Simulation summary

DFT (PBEsol) run on Hf₄C₃N (Pm-3m) finished: crystal density = 13.23 g/cm^3, avg. NN distance rNN = 2.289 Å, length of lattice vector a = 4.577 Å, mean interatomic distance between carbon and its 6 nearest neighbouring atoms = 2.289 Å, mean interatomic distance between nitrogen and its 6 nearest neighbouring atoms = 2.289 Å
EAM (force field) run on hcp nickel, (0001) surface plane, 10.0 Å film finished: surface energy per unit area = 1.7 J/m² [experiment: Ni (Fm-3m): mean surface energy = 1.9 J/m² (at high temperature, weighted wire creep)]